{"compound": "amorphous oxide with a metal composition of In:Ga:Zn = 1:1:4", "system": "84 O atoms, non-defective cell, melt-quench realization 5", "method": "r²SCAN", "remark": "not checked against measurements; a learned potential made the glass", "initial-state O 1s XPS shift (std. dev. over atoms) [eV]": 0.32, "lowest initial-state O 1s BE shift relative to the site average [eV]": -0.62, "highest O 1s binding energy shift from the atoms' average in the initial-state approximation [eV]": 0.85}